Computed values

KAuCdS2 [P2/c] by DFT-LDA => conduction-band effective mass 0.42 m_0
tetragonal Li2Na2SeTe [P4mm] by LAK => conduction-band effective mass 0.30 m_0
Tl2InH3F6 [C2/m] by DFT-LDA => conduction-band effective mass 0.54 m_0
tetragonal RbNaMg2As2 [P4mm] by TPSS => conduction-band effective mass 0.14 m_0